## Zn3S2Te (P3m1)
GGA-PBEsol results
bulk modulus B: 66 GPa

## SnWS2Se2 (P-6m2)
rev-vdW-DF2 results
ΔE_f: -0.3 eV/atom

## Pb2SbBr (P3m1), on the lattice of Pb2SbI
GGA-PBE results
calculated E_g (direct): 0.629 eV

## tetragonal tungsten trioxide (P4/ncc)
HSE results
calculated energy band gap: 2.1 eV
measured: WO3 (P21/c): band gap 2.7 eV (indirect)

## GaAlNP (P3m1)
GGA-PBEsol results
atomic volume: 15 Å^3/atom

## ordered VW0.5Mo0.5Se4 (P-6m2), lattice fixed to that of V2WMoS8
rev-vdW-DF2 results
average nearest-neighbour interatomic distance: 2.470 Å
⟨d_NN⟩ (Se site, 3-fold coordination): 2.470 Å

## cubic AlLaO3, +3% [110] uniaxial strain
GGA-PBEsol results
m_e*: 0.51 m0

## magnesium chloride, 2D sheet, lattice fixed to that of MgBr2
GGA-PBEsol results
average nearest-neighbour interatomic distance: 2.555 Å
distance between the outermost atomic planes: 2.592 Å
⟨d_NN⟩ (Cl site, 3-fold coordination): 2.555 Å

## YSc2AlN4 (P1)
GGA-PBEsol results
calculated E_g (direct): 0.469 eV

## Sr2ZrRuO6 (P4/mmm)
GGA-PBE results
calculated energy band gap: 0.0 eV

## antifluorite potassium oxide
LDA (VWN) results
m_e*: 0.38 m0

## ordered Hg0.5Zn0.5S0.375Te0.625 (P3m1), +1.2% [1-100] uniaxial strain
Stillinger-Weber (force field) results
atomic volume: 27 Å^3/atom

## wurtzite zinc telluride
revPBE+D3 results
ΔE_f: -0.4 eV/atom
measured: ZnTe (F-43m): formation enthalpy -28.1 kcal/mol, or -0.609 eV/atom (298 K)

## tin selenide (Fm-3m), lattice fixed to that of GeSe
HSEsol results
calculated energy band gap: 0.0 eV
measured: unstrained SnSe (orthorhombic distorted rocksalt): band gap 0.9 eV

## ordered Mg0.5Hg0.5S (R3m)
r²SCAN results
remark: doubtful: it includes the strain energy of another functional's geometry
ΔE_f: -0.9 eV/atom

## alpha-lithium aluminate, at p = 3 GPa
PBE+D3 results
m_e*: 0.52 m0